Calculated properties

We ran hybrid DFT (HSE06) on N on O's site near the interface of amorphous SiO2 on amorphous InGaZnO4 (1.1 Å into the amorphous InGaZnO4 from interface 2) (remark: one site in one model; one charge is only metastable; the defect moves or rebonds away from this site; includes a wider rearrangement of the stack; an unsure charge correction; this method missed its lab check) and found that its Fermi level above the amorphous InGaZnO4 VBM at which charge states +4 and +3 have equal formation energy is 5.01 eV.
We ran DFT (r2SCAN) on interstitial O near the interface of SiO2 on 4H-SiC(11-20) (0.6 Å into the amorphous SiO2 from interface 1, bonded to 2 Si at charge +2, bonded to 2 Si at charge -2) (remark: one site in one model; the defect moves or rebonds away from this site; the same calculation in HSE06 missed its lab check) and found that its +2/0 trap level above the valence band edge of 4H-SiC is 0.61 eV.
We ran DFT (r2SCAN) on the Ge_Al–V_O pair in alpha-alumina [R-3c] (M_tot = 1 μ_B at q = -2, M_tot = 0 μ_B at q = -3) (remark: the same atoms are lower as another defect; this method missed its lab check) and found that its ε(2-/3-) − Ev is 6.29 eV and its Ec − ε(2-/3-) is 0.86 eV.
We ran hybrid DFT (HSE06) on O-deficient site (V_O) with added N close to the a-ZrO2/a-Al2O3 interface (at a depth of 0.1 Å in amorphous Al2O3 from interface 1) (remark: one site in one model; includes a wider rearrangement of the stack; a lower structure may be missing; not checked against measurements) and found that its binding energy with respect to atomic N (positive = exothermic binding), q = +2 → +2 is 1.94 eV and its binding energy of N relative to a free N atom (positive if bound), Fermi level at midgap of amorphous ZrO2 is 3.34 eV.